Calculated properties

Mg2LaZn3 (P6/mmm) by GGA-PBEsol -> lowest q = 0 optical phonon frequency ν<sub>opt</sub> (minus sign if imaginary) 50.55 cm^-1, phonon-limited in-plane resistivity ρ<sub>ab</sub> at 300 K 50.79 μΩ-cm, phonon resistivity ρ<sub>ph</sub> parallel to c at T = 300 K 30.53 μΩ-cm, electron-phonon coupling constant λ 0.648, average distance an electron travels between collisions at 300 K 4.110 nm